First-principles data

At the PET-OMat-S+D3(BJ) (machine-learned potential) level, In2BiSbS2 in Cm shows a volume of 28.4 Å³/atom.
At the PBEsol level, Co2 Ga1 Sc3 in P4/mmm, no. 123 shows a volume of 15.8 Å³/atom.
According to PBEsol, In1 O3 Sb1 in R3m, no. 160 (at p = 3 GPa) has a volume of 15.1 Å³/atom.
At the PBEsol+D3(BJ) level, In2 S5 Sn1 in P1, no. 1 shows a volume of 26.1 Å³/atom.